Task: estimate the r2SCAN+rVV10 result for the cross-layer F_SV_S complex in suspended monolayer 2H-WS₂ (remark: the same atoms are lower as another defect; not checked against measurements).
Answer: E_b for neutral defects (isolated defects minus complex) 0.23 eV